Calculated properties

| formula | system | method | remark | result |
|---|---|---|---|---|
| interface between crystalline Nb3MoC4 and amorphous HfO2, interfacial oxygen 7 nm⁻² | - | r2SCAN with HSE06 band edges | a learned potential made the glass; doubtful | hole barrier 3.331 eV |
| amorphous BaCaO2/GaN interface | - | dielectric-dependent PBE0 | a learned potential made the glass | computed insulator gap 4.057 eV |
| Nb2C(0001) (anti-CdI2 type) covered by Ag(001) | - | r2SCAN+rVV10 | - | work of separation 3.10 J/m²; work of adhesion (at most twice the metal's surface energy) 2.59 J/m²; contact angle 0 degrees; spacing 2.34 Å |
| Ag0.5Na0.5TaO3/Pb0.5Ca0.5SnO3 interface (substrate: NdScO3(001)) | - | a dielectric-dependent hybrid + SOC | - | hole barrier from the first layer into the second -0.296 eV; computed first layer's gap 3.508 eV; computed second layer's gap 3.332 eV |
| W2C(101) (Pbcn)/TbNiSb(110) (F-43m) | - | r2SCAN+rVV10 with HSE06 band edges | this method failed a lab check: a barrier's change between two metals on one substrate; 4f levels left out | electron barrier 0.22 eV; hole barrier 0.23 eV |
| ScSe on SiGe(001) | - | r2SCAN with HSE06 band edges | this method failed its lab check | electron barrier 0.96 eV; hole barrier 0.07 eV |
| sulfur replacing silicon at the interface between NiSi2(001) and Si(001) | 0.84×10¹⁴ atoms/cm² | r²SCAN | an idealized interface; this method failed its lab check | segregation energy (from the interior of Si) -0.82 eV; segregation energy (from the interior of NiSi2) -0.63 eV; shift of the electron barrier (doped less clean) 0.00 eV |
| F interstitial at the abrupt Si(111)/SiO2 interface | 1.95×10¹⁴ atoms/cm² | HSE06 | another sort of site lies lower; includes band bending; an idealized interface; this method failed its lab check | potential step from the dopant (rise of SiO2's bands against Si's) 0.19 eV |